r2SCAN+rVV10 with HSE06 band edges run on tetragonal ZrSiS (001) on a cubic GaP (100) substrate (remark: this method failed a lab check: a barrier's change between two metals on one substrate) finished: n-SBH = 2.07 eV, p-SBH = 0.141 eV